Simulation summary

derived from HSE06, and from a hydrogen-like model (on r2SCAN+rVV10's band mass), and from the study of a defect (r2SCAN+rVV10, against HSE06's band edges) predicts that O_N in trigonal Zn2In3Sn2N7 (P3) has an ionised-donor formation energy ΔEf at the CB minimum of -1.50 eV.